- CuSn2Te3 [Immm]: LDA electronic density of states near the Fermi level (within about 0.2 eV) 0.416 states/eV per atom
- monoclinic Ag3K2RbC6 [#12]: r2SCAN heat of formation 0.26 eV atom⁻¹
- Ba2RuPbS6 [P4/mmm]: SCAN+rVV10 electronic density of states near the Fermi level (within about 0.2 eV) 0.421 states/eV per atom, spin polarisation of the electronic states near the Fermi level -53.20 %, highest spin moment of any atom 1.975 μ_B
- Ru5Al3 [Cmmm], on the lattice of Ni5Al3: PBEsol electronic density of states near the Fermi level (within about 0.2 eV) 1.038 states/eV per atom
- VCr5Sn2 [P-4m2], on the lattice of VMo5Sn2: TM (remark: doubtful) magnetic moment 0.27 μB per atom
- lanthanum oxyorthosilicate [#15], -3% biaxial strain in the (001) plane: PBEsol (remark: without LO-TO splitting) maximum zone-center phonon frequency (no LO-TO splitting) 945 cm-1
- Nb3ZrSi2Sn2 [P-6m2]: PET-OMat-S (machine-learned potential) G<sub>VRH</sub> 52.97 GPa, Young's modulus (Voigt–Reuss–Hill average) 138.6 GPa, C11 170.6 GPa, C12 86.49 GPa, C13 109.5 GPa, C33 135.7 GPa
- Hf<sub>2</sub>Ti<sub>4</sub>PtSb [#6]: PET-OMat-S (machine-learned potential) (remark: without LO-TO splitting) maximum zone-center phonon frequency (no LO-TO splitting) 300 cm-1
- Ta<sub>7</sub>Ni [#229], +1.5% biaxial strain in the (110) plane: HSE06 calculated band gap 0.00 eV
- HfNiSi3 [P2/m], -1.6% biaxial strain in the (100) plane: SevenNet-l3i5 (machine-learned potential) strain energy 5.004 meV per atom, mean in-plane stress (negative in compression) -3.338 GPa
- Cs<sub>6</sub>OSe<sub>2</sub> [#164], on the lattice of Rb6OSe2: PBEsol electron band mass 0.51 m_0
- BeHgZn3Se5 [C2], C2 order with 50% unlike pairs: PET-OMat-S (machine-learned potential) G<sub>VRH</sub> 26.11 GPa, Young's modulus (Voigt–Reuss–Hill average) 67.69 GPa, maximum zone-centre phonon frequency ω<sub>max</sub> of the modelled cell 474.5 cm-1, total energy minus that of the Imm2 configuration in which 40% of pairs are unlike 0.369 meV per atom, ν<sub>VRH</sub> 0.296, polycrystalline P-wave velocity 3.994 km s⁻¹
- Cr<sub>3</sub>Fe [#194]: r2SCAN (remark: doubtful: it includes the strain energy of another functional's geometry) heat of formation 0.72 eV atom⁻¹
- PuZn<sub>2</sub> [#191]: HISS calculated band gap 0.00 eV
- InNi<sub>8</sub>CuSn<sub>2</sub> [#156]: PBEsol electronic density of states near the Fermi level (within about 0.4 eV) 0.865 states/eV per atom
- CaGaAlSe3Te [P1]: HSE06 (remark: doubtful: it includes the strain energy of another functional's geometry) heat of formation -1.10 eV atom⁻¹
- TaRh<sub>2</sub> [#141]: r2SCAN calculated band gap 0.00 eV
- argon [#225], at 4.5 GPa: HSE06+D3 volume per atom 26.8 A^3/atom
- BeCdHgS3 [Cm]: TASK electron band mass 0.25 m_0
- Ta6Pd7 [R-3m], on the lattice of Ta6Ni7: PET-OMat-S (machine-learned potential) C44 91.06 GPa, ν<sub>VRH</sub> 0.365, polycrystalline P-wave velocity 5.991 km s⁻¹, polycrystalline transverse sound velocity 2.762 km s⁻¹, Debye characteristic temperature from elastic data 385.7 K
- Zr<sub>2</sub>AuAl<sub>3</sub> [#166]: HSE06 calculated band gap 0.00 eV
- MnPd<sub>11</sub> [#71], +0.8% biaxial strain in the (001) plane: r2SCAN (remark: not the ground state) calculated band gap 0.00 eV
- La<sub>2</sub>Ge<sub>2</sub>Te<sub>7</sub> [#12]: PBEsol volume per atom 37.1 A^3/atom
- MnTe2 [Cmce], +0.8% biaxial strain in the (001) plane: r2SCAN+rVV10 electronic density of states near the Fermi level (within about 0.2 eV) 0.422 states/eV per atom, spin polarisation of the electronic states near the Fermi level 65.69 %, highest spin moment of any atom 3.687 μ_B, strain energy 0.764 meV per atom, mean in-plane stress (negative in compression) 0.591 GPa [lab value: unstrained MnTe2 (pyrite, Pa-3): ordered moment = 5 μB (for Mn)]
- BaRu<sub>2</sub>GeP [#107]: HSE06 incompressibility 77 GPa
- SnNi<sub>3</sub> [#139]: PBEsol heat of formation -0.19 eV atom⁻¹ [lab value: SnNi3 (LT, P63/mmc): formation enthalpy = -93.8 kJ/mol (298 K)]
- hexagonal ordered Ni3Al0.5Ga0.5Si2 [P6/mmm]: rVV10 electronic density of states near the Fermi level (within about 0.4 eV) 0.382 states/eV per atom
- SrEu<sub>4</sub>Ag<sub>5</sub> [#123]: PBEsol spin polarisation of the electronic states near the Fermi level 50.75 %, G<sub>VRH</sub> 18.58 GPa, Young's modulus (Voigt–Reuss–Hill average) 48.51 GPa, C11 58.78 GPa, C12 33.37 GPa, C13 33.15 GPa
- YRuPd [#74]: HLE17 electronic density of states near the Fermi level (within about 0.2 eV) 0.692 states/eV per atom
- Ti<sub>3</sub>VAl<sub>2</sub>N<sub>2</sub> [#164], P-3m1 order with 0% unlike pairs: MACE-MPA-0 (machine-learned potential) volume per atom 12.8 A^3/atom
- HfZr [#187], +3% biaxial strain in the (0001) plane, other dimensions held: WC electronic density of states near the Fermi level (within about 0.2 eV) 0.985 states/eV per atom, average electron speed at the Fermi level 3.094 10⁵ m/s
- ScRhSnAl<sub>4</sub> [#123], on the lattice of ScRhGaAl4: HSE06 electronic density of states near the Fermi level (within about 0.2 eV) 0.240 states/eV per atom, G<sub>VRH</sub> 66.39 GPa, Young's modulus (Voigt–Reuss–Hill average) 171.1 GPa, C11 260.0 GPa, C12 64.54 GPa, C13 76.69 GPa